Calculated properties

interstitial O at the metastable form of the coincidence interface of tetragonal MoSi2(110) with O-terminated α-quartz SiO2(0001), most stable site, one solute atom per 1.59 nm², matched at 9:7 surface cells, rotated by 19°, SiO2 strained by 4.4% and 4% / r2SCAN meta-GGA (remark: an idealized interface, with no sites tried inside the SiO2; the partner has distorted; the clean interface may be only metastable; the host has moments that may be an artifact) / shortest O–Mo interatomic distance involving the solute: 1.88 Å / net Bader charge of the O solute: -1.34 e